HSE06 gives Cu$_2$InAlSe$_4$ (P-3m1) a computed energy band gap of 1.56 eV. MACE-MPA-0 (machine-learned potential) gives Co$_3$Mn (Pm-3m) (+1% biaxial strain in the (001) plane, other dimensions held) a strain-induced change in total energy of 2.121 meV/atom and an avg. in-plane stress (+ = tension) of 2.976 GPa.